Simulation summary

hexagonal YNb₃O₆ (space group P6̄2m); r2SCAN meta-GGA; magnetization M 0.00 μB per atom
Ta2Ni2H3 (space group Pmc21); r2SCAN meta-GGA; magnetization M 0.00 μB per atom
orthorhombic AgCdVO₄ (space group Cmcm); r2SCAN meta-GGA; magnetization M 0.00 μB per atom
Na3Cu4Se4 (space group C2/m); r2SCAN+rVV10; magnetization M 0.00 μB per atom
trigonal ThMg₂Sn₂ (space group P3̄m1); r2SCAN+rVV10; magnetization M 0.00 μB per atom
Sr2CdO2Cl2 (space group C2/m); r2SCAN meta-GGA; magnetization M 0.00 μB per atom
orthorhombic ScGe₂F₇ (space group Immm); r2SCAN+D4; magnetization M 0.00 μB per atom
tetragonal Nb₅Ge₃ (space group I4/mcm); r2SCAN meta-GGA; magnetization M 0.00 μB per atom
As2Te2S (space group P21/c); r2SCAN+rVV10; magnetization M 0.00 μB per atom
antifluorite Ir₂P; r2SCAN meta-GGA; magnetization M 0.00 μB per atom
ThCSb (space group P4/nmm); r2SCAN+rVV10; magnetization M 0.00 μB per atom
orthorhombic AgO₂ (space group Cccm); r2SCAN meta-GGA; magnetization M 0.00 μB per atom
Sr3In2P4 (space group Pnnm); r2SCAN meta-GGA; magnetization M 0.00 μB per atom
tetragonal Cs₃Te₂Cl₂ (space group I4/mmm); r2SCAN+rVV10; magnetization M 0.00 μB per atom
rhombohedral RbNbMoO₆ (space group R3m); DFT (PBE); magnetization M 0.00 μB per atom
cubic SrLaNb₂O₆ (space group Fm3̄m); r2SCAN meta-GGA; magnetization M 0.00 μB per atom